Calculated properties

When the (110) surface of Cd$_{2}$Sn$_{2}$Sb$_{3}$As in C2 (Cd termination above As) is calculated with r2SCAN+rVV10, the work function is 4.83 eV.

When a chromium dopant on a tin site in BeSnAsP in I2$_{1}$2$_{1}$2$_{1}$ (Δμ at the growth limit of lowest defect ΔH$_{f}$) is calculated with r2SCAN with HSE06 band edges (remark: further charges may be stable), the formation energy with Fermi level at valence band top (charge 0) is 1.39 eV, the formation energy with Fermi level at valence band top (charge -1) is 2.06 eV, the formation energy with Fermi level at valence band top (charge -2) is 3.46 eV and the formation energy with Fermi level at valence band top (charge -3) is 5.45 eV.

We ran HSE on a disordered solid solution of Ba$_{0.246}$Sr$_{0.754}$O in Fm$\bar{3}$m and found that its calculated band gap is 4.19 eV.

When a vacancy on the carbon sublattice in CaC$_{2}$O$_{4}$ in Pmna (4h site at (0, 0.43, 0.93)) is calculated with r2SCAN with HSE06 band edges, the emission width at 300 K (electron capture at charge +1) is 0.98 eV.

When the (010) surface of CuMgVO$_{4}$ in Cmcm (2 O termination above Cu, from the bulk band edges) is calculated with r²SCAN, the ionization potential is 5.82 eV.

When a random alloy of Co2MnGe0.75Sn0.25 in Fm-3m is calculated with r²SCAN, the volume is 11.9 Å³/atom.

When a disordered solid solution of Ti$_{0.1}$Zr$_{0.9}$S$_{3}$ in P2$_{1}$/m is calculated with HSE, the calculated band gap is 1.90 eV.

When N on O's site in Ca2BiVO6 in Cmc21 (site 4a at 0 0.05 0.32) is calculated with r2SCAN with HSE06 band edges, the emission width at 300 K (electron capture at charge 0) is 0.68 eV.